First-principles data

| crystal | system | theory | remark | result |
|---|---|---|---|---|
| fcc Cu(111) roughened by a half-monolayer strip of its own atoms between two straight steps | neighbouring steps ca. 13.1 Å apart, surface area 66 Å² per cell | r²SCAN + Boltzmann transport | this method missed its lab check | diffusivity of surface scattering, 1 - p (0 if perfectly specular) 0.348; resistivity size-effect coefficient per surface, Δρ × t, thick-film limit, average over current directions 4.05 μΩ cm nm; product of film thickness and extra resistivity from each surface of a thick film, in the [10-1] direction along the step edges 2.57 μΩ cm nm; thick-film resistivity increase times thickness per surface for current along [1-21], perpendicular to the steps 5.53 μΩ cm nm |
| gas-phase reaction GeH2(OMe2) → GeH2 + Me2O | - | ωB97M-V//PBE0-D3(BJ) | not checked against measurements | bond dissociation enthalpy at 298 K 68.4 kJ mol⁻¹; ΔGr at 298 K and 1 bar 29 kJ mol⁻¹; ΔGr at 500 K and 1 bar 1 kJ mol⁻¹; ΔGr at 700 K and 1 bar -25 kJ mol⁻¹ |
| bare Ru(0001) | surface Ru atom (bonded to 9 Ru, and to I of the adsorbate; level with the adsorbate-free surface's top heavy atom; one of 3 alike) beside intact adsorbed EtI, coverage 0.99 per nm² | r²SCAN+rVV10 | at best metastable, as a reacted form is lower | lower end of the Ru–Ru bond-length range 2.59 Å; length of the longest ruthenium–ruthenium bond 2.76 Å; surface–adsorbate Ru–I bond length 2.68 Å |
| Na atom inserted into amorphous La2Si2O7 | charge +1, Fermi level at the gap centre, ⟨lowest-energy site⟩ averaged over the simulation cells | HSE06 on r²SCAN geometries | not checked against measurements; a learned potential made the glass | formation energy with μ_Na set to the energy of an isolated Na atom -2.86 eV |